DFT results

monoclinic ZrO2 (P21/c), tungsten hopping between interstitial positions, q = +2 by r2SCAN => migration energy along [1 0 1] 3.08 eV, upper-bound migration barrier for 3D percolation 3.19 eV